DFT results

| formula | symmetry | system | functional | remark | result |
|---|---|---|---|---|---|
| trigonal In2AlP2As | P3m1 | neutral Al_As, 24-atom cell | GGA-PBEsol | - | calculated energy separation between the highest filled and lowest empty states 0.000 eV |
| HfTiCl8 | P2 | Zr substituting for Ti, 1 in 4 | HSE06+D3(BJ)-ATM | - | calculated largest eigenvalue gap in the neighborhood of the Fermi level 3.725 eV; calculated energy separation between the highest filled and lowest empty states 3.725 eV |
| trigonal In2GaSbAs2 | P3m1 | Ge_As (next to 3 Ga and 1 In), 1 in 8 | DFT-LDA | - | density of states N(E) averaged over approximately E_F ± 0.4 eV 0.129 states/eV per atom |
| tetragonal Na4MgTe2BrCl | I4mm | - | GGA-PBE | - | ρ 3.279 g cm⁻³; average nearest-neighbour interatomic distance 2.813 Å; lattice parameter a 5.888 Å; average distance from Cl to its 6 nearest neighbors 2.871 Å; average distance from Br to its 6 nearest neighbors 3.035 Å |
| monoclinic ordered HfSSe0.5Te0.5 | Pm | 2D sheet, 2 layers | r2SCAN+D3(BJ) | - | electron affinity (EA) 4.9 eV |
| hexagonal NbMoSe4 | P-6m2 | Bi_Mo, 1 in 4 | GFN1-xTB (tight binding) | doubtful: it relaxed to a cell whose proportions differ from the given one's by over 8% | density of states N(E) averaged over approximately E_F ± 0.4 eV 0.781 states/eV per atom |
| (100)-oriented tetragonal NbGeSb surface | P4/nmm | 3.7 Å film | GGA-PBE | doubtful: it includes the strain energy of another functional's geometry | surface formation energy 1.4 J m-2 |
| cubic Si4GeC3 | P-43m | - | GGA-PBEsol | doubtful | density of states N(E) averaged over approximately E_F ± 0.4 eV 0.128 states/eV per atom |
| InGaAlN3 | Cm | neutral In vacancy (site 1 of 2), 24-atom cell | GGA-PBE | - | cell spin magnetic moment 3 μB; maximum atom-resolved spin moment 0.563 μB |
| (101)-oriented rutile GeO2 surface | P4_2/mnm | 9.7 Å film | r²SCAN | - | average nearest-neighbour interatomic distance 1.804 Å; vertical distance between the film's topmost and bottommost nuclei 9.009 Å; smallest interatomic separation 1.746 Å |
| GdS | Fm-3m | - | PBE+D4+U | not the ground state | density of states N(E) averaged over approximately E_F ± 0.2 eV 0.423 states/eV per atom; average electron speed at the Fermi level 9.241 10⁵ m/s; degree of spin polarisation around E_F 3.04 %; maximum atom-resolved spin moment 6.881 μB |
| (111)-oriented diamond cubic Si surface | - | 12.6 Å film, hydrogen-capped | r²SCAN | - | z_max − z_min of the non-H nuclei in the slab 10.15 Å; minimum interatomic distance excluding H atoms 2.347 Å |